First-principles data

Task: estimate the r2SCAN+U result for MgFeSnO4 (space group Imma).
Answer: electric field gradient Vzz at Sn -8.98 ×10²¹ V/m² and EFG asymmetry (Sn) 0.74

Q: What does r2SCAN give for WMnCo2 (space group P4/mmm)?
A: The electric field gradient Vzz at Co is 0.64 ×10²¹ V/m², the EFG asymmetry (Co) is 0.12, the abs(CQ) for Co is 6.51 MHz and the highest Co NQR frequency is 1.39 MHz.

Q: What does r2SCAN+rVV10 give for NaSnSbTe3 (space group P3m1)?
A: The electric field gradient Vzz at Na is -0.121 ×10²¹ V/m², the EFG asymmetry (Na) is 0.00, the abs(CQ) for Na is 0.303 MHz, the highest Na NQR frequency is 0.152 MHz, the electric field gradient Vzz at Sn is -1.49 ×10²¹ V/m² and the EFG asymmetry (Sn) is 0.00.

Task: estimate the r2SCAN+rVV10 result for Tl4SnSe3 (space group I4/mcm).
Answer: electric field gradient Vzz at Tl -15.4 ×10²¹ V/m², EFG asymmetry (Tl) 0.26, electric field gradient Vzz at Sn -3.14 ×10²¹ V/m² and EFG asymmetry (Sn) 0.00

Q: What does r2SCAN give for ZrMn4As2 (space group P4_2/mnm)?
A: The electric field gradient Vzz at Zr is -2.02 ×10²¹ V/m², the EFG asymmetry (Zr) is 0.28, the abs(CQ) for Zr is 8.61 MHz, the highest Zr NQR frequency is 2.54 MHz, the electric field gradient Vzz at Mn is -4.20 ×10²¹ V/m² and the EFG asymmetry (Mn) is 0.23.

Q: What does r2SCAN give for sodium calcium pyrophosphate (space group P-1)?
A: The electric field gradient Vzz at Ca is 1.29 ×10²¹ V/m², the EFG asymmetry (Ca) is 0.97, the abs(CQ) for Ca is 1.27 MHz and the highest Ca NQR frequency is 0.245 MHz.

Task: estimate the r2SCAN+U result for Cr3TeO8 (space group P6_3mc).
Answer: electric field gradient Vzz at Cr -4.80 ×10²¹ V/m², EFG asymmetry (Cr) 0.72, abs(CQ) for Cr 17.4 MHz, highest Cr NQR frequency 9.41 MHz, electric field gradient Vzz at Te -4.59 ×10²¹ V/m² and EFG asymmetry (Te) 0.00

Q: What does r2SCAN+rVV10 give for CsRbKSb (space group P-3m1)?
A: The electric field gradient Vzz at Cs is -4.25 ×10²¹ V/m², the EFG asymmetry (Cs) is 0.00, the abs(CQ) for Cs is 0.352 MHz, the highest Cs NQR frequency is 0.075 MHz, the electric field gradient Vzz at Rb is -2.29 ×10²¹ V/m² and the EFG asymmetry (Rb) is 0.00.

Task: estimate the r2SCAN result for Ca3Pd2Ge2 (space group Pbcm).
Answer: electric field gradient Vzz at Pd 15.4 ×10²¹ V/m², EFG asymmetry (Pd) 0.42, abs(CQ) for Pd 245 MHz and highest Pd NQR frequency 71.3 MHz

Q: What does r2SCAN give for Tl4P2O7 (space group C2/c)?
A: The electric field gradient Vzz at P is 6.22 ×10²¹ V/m² and the EFG asymmetry (P) is 0.19.

Task: estimate the r2SCAN result for ScMnNiGe2 (space group I-4m2).
Answer: electric field gradient Vzz at Ge -5.52 ×10²¹ V/m², EFG asymmetry (Ge) 0.56, abs(CQ) for Ge 26.1 MHz and highest Ge NQR frequency 4.24 MHz

Task: estimate the r2SCAN result for Ni4RhCu4 (space group I4/mmm).
Answer: electric field gradient Vzz at Cu -0.49 ×10²¹ V/m², EFG asymmetry (Cu) 0.28, abs(CQ) for Cu 2.61 MHz and highest Cu NQR frequency 1.32 MHz